{"formula": "YCo2Ge2", "sg": "I4/mmm", "case": "+3% biaxial strain in the (001) plane, other dimensions held", "xc": "MACE-MPA-0 (machine-learned potential)", "remark": "without LO-TO splitting", "maximum zone-center phonon frequency (no LO-TO splitting) [cm-1]": 252}
{"formula": "half-Heusler CoMnTe", "case": "+3% uniaxial strain along [111]", "xc": "PET-OMat-S (machine-learned potential)", "energy difference ΔE with respect to the unstrained lattice [meV/atom]": 5.580, "axial stress under uniaxial loading (tensile positive) [GPa]": 3.620}